Calculated properties

Within PBEsol on HSE06 geometries, the complex formed by a substitutional Ge impurity at the Al site and a substitutional Mg impurity at the Al site (GeAl–MgAl) in wurtzite AlN (P63mc, hexagonal) (charge -1, spin 1/2, about C1 symmetry, nucleus: Al with 4 N at 1.84 to 1.90 Å, 3.22 Å from the atom with the most spin) (remark: this charge is never the stable one) is found to have an e²qQ/h of ²⁷Al of -4.41 MHz and a net spin within the atom's Voronoi cell of 0.015 electrons.